First-principles data

When GaEt3 adsorbed on α-cristobalite SiO2(101) with 4.9 Si-CH3 per nm² (molecular adsorption, coverage 0.61 nm⁻²) is calculated with r²SCAN+rVV10, the net Bader charge on the adsorbate is -0.01 e and the vacuum level shift on adsorption is 0.09 eV. We ran r²SCAN with a full core hole on an O atom (neighbours Ga at 1.85 Å (which has 4 O), Zn at 1.90 Å (4 O), In at 2.26 Å (6 O), In at 2.32 Å (6 O)) in amorphous InGaZnO4 (defect-free, quenched sample 8, 1 eV broadening, energy scale calibrated to ZnO's measured peak) (remark: such values missed their lab check; a learned potential made the glass) and found that its onset of the O K-edge absorption (where the cross-section reaches 0.25 Mb) is 532.52 eV, its centroid of the O K-edge absorption (over 528 to 548 eV) is 538.63 eV, its peak energy of the O K-edge absorption (1st of 4 peaks) is 534.2 eV, its peak energy of the O K-edge absorption (2nd of 4 peaks) is 538.0 eV, its peak energy of the O K-edge absorption (3rd of 4 peaks) is 540.2 eV and its peak energy of the O K-edge absorption (4th of 4 peaks) is 544.7 eV. When the reaction C5H7O2* + NH3 → Hacac + NH2* at a full inhibitor layer of acetylacetone (enol) (bound by Hacac → C5H7O2* + ½ H2; 2.5 per nm²) on bare Ru(0001) (1.57 nm² cell) is calculated with optB88-vdW//r²SCAN+rVV10 (remark: r2SCAN+rVV10 missed its lab check on layers' densities and losses), the reaction energy (from the separated reactants to the adsorbed products) is -0.10 eV, the reaction energy (from the separated reactants to the separated products) is 0.82 eV, the reaction energy (from the separated reactants to the separated products, with the surface annealed) is 0.73 eV and the desorption energy of the gaseous product is 0.92 eV.